Simulation summary

When a neutral H interstitial defect (H_{i}) in AlGa3N4 [#8] (32-atom cell, from the pure elements) is calculated with r2SCAN+D3(BJ) (remark: doubtful: it includes the strain energy of another functional's geometry), the formation energy is 3.30 eV. When a neutral vacant Si site (Va_{Si}) (site 1 of 2) in ZrHfSi2O8 [#119] (36-atom cell, from the pure elements) is calculated with PBE+rVV10L (remark: doubtful: it includes the strain energy of another functional's geometry), the formation energy is 14.79 eV. When a neutral vacant N site (Va_{N}) in ZnMg3N [#166] (40-atom cell, from the pure elements) is calculated with DFT-PBE (remark: doubtful), the formation energy is 1.17 eV. We ran revTPSS on a neutral vacant Ru site (Va_{Ru}) in Al2RhRu [#123] (32-atom cell, from the pure elements) (remark: doubtful: it includes the strain energy of another functional's geometry) and found that its formation energy is 2.09 eV.